Task: estimate the PBEsol result for TiSi2C3 (P3m1).
Answer: formation energy -0.1 eV/atom

Q: What does PBEsol give for HgSr2O2Cl2 (C2/m)?
A: The formation energy is -2.1 eV/atom.

Q: What does SCAN+rVV10 give for ordered MgS0.8Te0.2 (I-4m2) (remark: doubtful: it includes the strain energy of another functional's geometry)?
A: The formation energy is -1.5 eV/atom.

Task: estimate the PBEsol result for InGaPSb (Pm).
Answer: formation energy -0.1 eV/atom